DFT results

[RPBE//r²SCAN+rVV10] bare Cu(111), reaction AlHMe2 → AlMe2* + H* (dissociative adsorption), 0.88 nm² cell (remark: not checked against measurements): adsorption energy before reaction (negative if bound) = -0.57 eV, reaction energy (from the separated reactants to the product) = -0.70 eV
[r²SCAN] W [Im-3m], Cr on W's site at the coherent twin boundary on (112): Bader charge of Cr (on the site nearest the fault plane) = 0.45 e, distance from Cr to its nearest atom (on the site nearest the fault plane) = 2.719 Å, Bader charge of Cr (far from the fault) = 0.40 e, distance from Cr to its nearest atom (far from the fault) = 2.716 Å, relaxation volume (far from the fault) = -3.8 Å³
[DD-PBE0 on HSE06 geometries] diamond cubic Si [Fd-3m], Au on Si's site next to interstitial Mn, charge -1, spin 5/2, about C3v symmetry, nucleus: Si with 4 Si at 2.36 Å, 4.51 Å from the atom with the most spin, mean of 3 alike (remark: sensitive to the k-mesh; the isotropic part lacks core polarization): isotropic ²⁹Si hyperfine coupling a = -2.32 MHz, axial ²⁹Si hyperfine coupling b (A∥ = a + 2b) = -0.20 MHz
[r²SCAN on r²SCAN+rVV10 geometries] amorphous MgAl2O4, reaction Mg-O + HF → Mg-F + H-O of one molecule with one Mg-O bond, at one 2.09 Å bond picked as typical, with the attacked Mg bonded to 4 O, and the leaving O to 2 Al and 2 Mg at angles of 84°, 102° and 129° to the bond (remark: the same calculation in r2SCAN+rVV10 missed its lab check on reaction energies; a learned potential made the glass; other bonds change too; the search is unsure in glasses with a metal; the molecule falls apart with no barrier): reaction energy (from the free gas and the empty glass, negative if favourable) = -0.76 eV
[r²SCAN] amorphous InGaZnO4, O atom (bonded to 1 In and 2 Ga; 2.96 Å from the defect) at an O vacancy holding one H (charge -1; as H on metal; the missing O was bonded to 1 In, 2 Ga and 1 Zn; nearest metals Zn at 1.9 Å, Ga at 1.9 Å, In at 2.5 Å, Ga at 2.9 Å and Ga at 3.1 Å) (remark: such values missed their lab check; a learned potential made the glass; it may ionize in a larger cell; metals trap two of the electrons, and in HSE06 such forms are almost never as stable as charge +1; includes a lasting rearrangement of the glass): quadrupole coupling C_Q of ¹⁷O = 5.61 MHz, field-gradient asymmetry η = 0.35
[r²SCAN ΔSCF] amorphous In-Ga oxide (In:Ga = 1:5), Ga atom (neighbours O at 1.81, 1.83, 1.88 and 2.07 Å; nearest metal Ga at 2.84 Å; 2.88 Å from the defect) at an O vacancy (charge +2; the missing O was bonded to 1 In and 2 Ga; nearest metals In at 2.3 Å, Ga at 2.5 Å, Ga at 2.9 Å, Ga at 3.1 Å and Ga at 3.3 Å) (remark: not checked against measurements; a learned potential made the glass; includes a lasting rearrangement of the glass; without the cell's charged background, about 0.2 eV higher per unit of positive charge): core-level Ga 2p binding-energy shift (relative to its element's mean in the defect-free film) = 0.89 eV
[HSE06//r²SCAN+rVV10] initially bare α-Al2O3(0001), after replacing 2.9 O per nm² by 2 Br each, 1.37 nm² cell (remark: a rebuilt layer, which a real surface needn't reach): lowest unoccupied level of the slab's upper half (relative to vacuum) = -2.59 eV
[HSE06] tetragonal strontium titanate, Ti-site Ir, net spin moment: 3 μB for charge +2, 2 μB for charge +1 (remark: depends on the cell's size; may include a distortion of the host itself; such values missed their lab check): relaxation energy (charge +2, from the geometry of charge +1) = 0.86 eV, Huang Rhys factor (charge +2, from the geometry of charge +1) = 17, effective phonon energy (charge +2, along the +2/+1 configuration coordinate) = 41 meV, relaxation energy (charge +1, from the geometry of charge +2) = 0.89 eV, Huang Rhys factor (charge +1, from the geometry of charge +2) = 17, effective phonon energy (charge +1, along the +2/+1 configuration coordinate) = 44 meV
[optB88-vdW//rev-vdW-DF2] WOCl4 on the Si-precovered (14.5 atoms nm⁻²), Si-terminated tetragonal WSi2(112) surface, lateral cell area: 1.24 nm² (remark: the same calculation in rev-vdW-DF2 missed its lab check on clean surfaces; the surface itself rearranges; the layer rearranges into a lower form than its reference; an adsorbed state may be short-lived; the search may have missed a lower arrangement of the layer; the clean surface was searched harder than the layer): change in adsorption energy from the clean surface (positive if weaker) = 0.48 eV
[r²SCAN ΔSCF on HSE06 geometries] Si3N4/Al0.25Ga0.75N (polar faces), Si atom (bonded to 2 N at 1.79 to 1.82 Å, 1 Si at 2.33 Å and 1 Ga at 2.40 Å; 1.1 Å from the defect's centre; 1.6 Å into the amorphous Si3N4 from the interface at the metal face (0001) of Al0.25Ga0.75N) at an N vacancy (charge -1; 1.2 Å into the amorphous Si3N4 from the interface at the metal face (0001) of Al0.25Ga0.75N) in a stack (remark: atoms' shifts narrowly missed their lab check; one small model of the interface; the frozen core made Si's shifts 12% too large in test molecules): core-level Si 2p binding-energy shift (relative to the same atom without the defect) = -1.62 eV
[r²SCAN ΔSCF on r²SCAN+rVV10 geometries] β-Si3N4(0001) with 6.0 NH2 and 6.0 NH per nm², C atom (in a molecule with no bond to the surface; bonded to 2 H, O and C; one of 4 alike) of intact adsorbed Si(OEt)4, coverage 0.67 per nm² (remark: its lab check passed, but had no case like this): core-level C 1s binding energy (from the vacuum level of the adsorbate-free surface, calibrated to one measured line) = 291.03 eV
[r²SCAN+rVV10//rev-vdW-DF2] atomic Ru adsorbed on Al/Ru-terminated RuAl(110) (remark: the same calculation in rev-vdW-DF2 missed its lab check; the slab's lower magnetic state isn't used): formation energy (against Ru(s)) = 1.58 eV
[HSE06] cuprite cuprous oxide, interstitial Ar atom, lowest-energy state along the hop path (remark: depends on the cell's size; not checked against measurements): relaxation volume (charge 0) = 25.1 Å³
[PBEsol on r²SCAN geometries] Si on Ta's site in amorphous Ta50N32O18, mean over sites (remark: not checked against measurements; a learned potential made the glass; some hops don't start from their lowest state; some hops differ from the host atom's; only 2 sites gave a value; sites were chosen for an easy hop of the host's atom): binding energy to a neighbouring Ta vacancy (positive if they attract) = 0.19 eV, activation energy of the vacancy hop relative to Ta's own (barrier difference less binding) = -0.97 eV
[r²SCAN ΔSCF on r²SCAN+rVV10 geometries] hydroxylated m-HfO2(-111) with 2.3 terminal OH, 2.3 bridging OH and 2.3 H2O per nm², surface O atom (bonded to 2 H and Hf; donating an H bond to Cl; 0.2 Å above the adsorbate-free surface's top heavy atom; one of 2 alike) beside reacted SiCl4 (split into Cl3Si (on Hf and O) and Cl (with no bond to the surface)), θ = 0.76 nm⁻² (remark: its lab check passed, but had no case like this; other products may be lower): core-level O 1s binding energy (from the vacuum level of the adsorbate-free surface, calibrated to one measured line) = 537.90 eV, core-level O 1s binding-energy shift (relative to the substrate's own line) = 3.16 eV, initial-state part of the O 1s shift (relative to the substrate's own line) = 1.54 eV, final-state (screening) part of the O 1s shift (relative to the substrate's own line) = 1.62 eV
[PW6B95-D3(BJ)//ωB97X-D3(BJ)] the gas-phase protolysis TaH3Cp2 + CH3C(O)OH → TaH3(CH3C(O)O)Cp + CpH (remark: the same calculation in ωB97M-V missed its lab check on transition metals' reaction enthalpies): reaction enthalpy at 298 K = 81.4 kJ/mol
[r²SCAN+rVV10] α-cristobalite SiO2(101) with 2.4 OSiMe3 and 2.4 OH per nm², etch step (*O)Si(CH3)3 + HF(g) + MeOH(g) → (*O)SiF(CH3)2 + CH3OH(g) + CH4(g) (HF replacing CH3, with MeOH as the proton's relay), 1.63 nm² cell (remark: not checked against measurements): co-adsorption energy of both molecules before reaction (negative if bound) = -1.35 eV, reaction energy (from the separated reactants to the separated products) = -1.84 eV, reaction energy (from the separated reactants to the separated products, at the best site found) = -2.02 eV, reaction energy (from the separated reactants to the adsorbed products, before desorption) = -2.79 eV
[RPBE//rev-vdW-DF2] HCOO on (CH3)3CN-precovered Mo(110) (2.9 (CH3)3CN/nm²), lateral cell area: 1.75 nm² (remark: the same calculation in rev-vdW-DF2 missed its lab check on clean surfaces; the clean surface's cell may differ in width): change in adsorption energy from the clean surface (positive if weaker) = 0.57 eV
[optB86b-vdW on r²SCAN geometries] cubic hafnium carbide [Fm-3m, #225], Mn interstitial migration: magnetic moment of Mn (at the transition state) = 0 μB
[PBEsol on HSE06 geometries] 4H-silicon carbide [P63mc, #186], Si-site Pd, 4H polytype, Si(h) site, q = +1, S = 1/2, ~C_3v: net spin on all the C atoms = 0.61 electrons, net spin on all the Pd atoms = 0.25 electrons, net spin on all the Si atoms = 0.14 electrons
[rev-vdW-DF2//r²SCAN+rVV10] beta-ZrF4 (-111), reaction Zr* + 4 F* + 2 Ga(NMe2)3(g) → Zr vacancy + ZrF2(NMe2)2(g) + 2 GaF(NMe2)2(g) at a top Zr atom (originally bonded to 6 F), A = 1.80 nm² per surface cell (remark: r2SCAN+rVV10 missed its lab check on which materials etch): overall reaction energy per atom removed = 2.86 eV
[r²SCAN+rVV10//rev-vdW-DF2] CH3N(CH2)CH3(ads) → CH3N(CH)CH3(ads) + H(ads) on Al-terminated D023-ZrAl3(110) (remark: the same calculation in rev-vdW-DF2 missed its lab check): activation barrier from the adsorbed reactant = 1.47 eV
[ωB97M-V//ωB97X-D3(BJ)] gas-phase ion-pair formation e⁻ + P(NH2)(NHtBu)2 → P(NH2)(NHtBu)⁻ + NHtBu⁺ (rearranged) + e⁻ (remark: not checked against measurements): thermochemical threshold energy at 0 K = 7.70 eV
[TASK on r²SCAN geometries] BP (F-43m) with Ge on 3.12% of the B sites (1.3×10²¹ cm⁻³), periodic array of neutral dopants, at the undoped r2SCAN lattice, no spin-orbit coupling (remark: not checked against measurements): number of free electrons per dopant = 1
[r²SCAN] non-crystalline In-Zn oxide of metal composition In:Zn = 2:1, In atom (bonded to 5 O; to 6 O without the defect; 3.44 Å from the defect) at interstitial H (charge +1; as a hydroxyl; nearest metals Zn at 2.4 Å, In at 2.6 Å, Zn at 2.8 Å, In at 2.9 Å and In at 2.9 Å) (remark: such values missed their lab check, which had only other elements; a learned potential made the glass): quadrupole coupling C_Q of ¹¹⁵In = -196 MHz, field-gradient asymmetry η = 0.24
[BEEF-vdW on rev-vdW-DF2 geometries] clean h-La2O3(0001) surface, ordered monolayer of the phosphonic acid C6H7O3P (R-PO(OH)2 → RPO3H* + H*, R = phenyl, H* on a surface anion), grafting density 4.99 molecules/nm², 2 per simulation cell (remark: not checked against measurements; protons moved, so the layer isn't quite the equation's product; includes a rearrangement of the surface): reaction energy per molecule (from the uncoated surface and the gas, negative if favourable) = -2.05 eV
[PW6B95-D3(BJ)//ωB97X-D3(BJ)] the gas-phase protolysis WHCl5 + H2 → WH2Cl4 + HCl (remark: the same calculation in ωB97M-V missed its lab check on transition metals' reaction enthalpies): reaction enthalpy at 298 K = 28.1 kJ/mol
[r²SCAN] amorphous In-Ga oxide (In:Ga = 2:1), In atom (bonded to 7 O; to 6 O without the defect; 2.86 Å from the defect) at interstitial H (charge -1; as a hydroxyl; nearest metals Ga at 2.4 Å, In at 2.5 Å, In at 2.7 Å, In at 2.7 Å and In at 2.8 Å) (remark: not checked against measurements; a learned potential made the glass; metals trap two of the electrons, and in HSE06 such forms are almost never as stable as charge +1; without the cell's charged background, about 0.2 eV higher per unit of positive charge; with the core hole its sign may differ): initial-state In 1s binding-energy shift (relative to its element's mean in the defect-free film) = -0.37 eV, initial-state In 1s binding-energy shift (relative to the same atom without the defect) = 0.09 eV
[r²SCAN on HSE06 geometries] wurtzite zinc oxide [P63mc, #186], complex formed by O-site N and Zn-site Ag, charge 0, spin 1, about C1 symmetry, nucleus: O with 3 Zn at 1.95 to 1.96 Å and 1 Ag at 2.15 Å, 3.57 Å from the atom with the most spin (remark: the ground state is unsure; in a test radical the isotropic part was over 25% off the all-electron value): isotropic ¹⁷O hyperfine coupling a = -14.4 MHz, axial ¹⁷O hyperfine coupling b (A∥ = a + 2b) = -8.70 MHz
[r²SCAN ΔSCF on r²SCAN+rVV10 geometries] hydroxylated anatase TiO2(001) slab with 4.7 terminally bound OH per nm² of surface, surface O atom (bonded to Ti, and to Ti of the adsorbate; accepting an H bond from O; level with the adsorbate-free surface's top heavy atom; one of 2 alike) beside the adsorbed product of the step O-H* + O-Ti(C5Me5)(OMe)2* → (O)2Ti(C5Me5)(OMe)* + MeOH (earlier: Ti(C5Me5)(OMe)3 binds at O-H and loses OMe as MeOH), θ = 0.78 nm⁻² (remark: its lab check passed, but had no case like this; the real surface's full reconstruction is left out; the product may have lower forms): core-level O 1s binding energy (from the vacuum level of the adsorbate-free surface, calibrated to one measured line) = 535.68 eV, core-level O 1s binding-energy shift (relative to the substrate's own line) = 0.03 eV, initial-state part of the O 1s shift (relative to the substrate's own line) = -0.18 eV, final-state (screening) part of the O 1s shift (relative to the substrate's own line) = 0.21 eV
[optB88-vdW//rev-vdW-DF2] Co(PF3)4(ads) on CoSi2(111) with Si termination and a precoverage of 6.1 Si/nm², lateral cell area: 1.49 nm² (remark: the same calculation in rev-vdW-DF2 missed its lab check on clean surfaces; the surface itself rearranges): formation energy (against Co(s), HF(g), PH3(g) and H2(g)) = -9.57 eV, change in adsorption energy from the clean surface (positive if weaker) = -1.14 eV
[DD-r²SCAN] periclase (magnesium oxide), Mg-site Nb, net spin moment: 2 μB for charge +1, 3 μB for charge 0 (remark: such values missed their lab check): emission width at 0 K (electron capture at charge +1) = 0.78 eV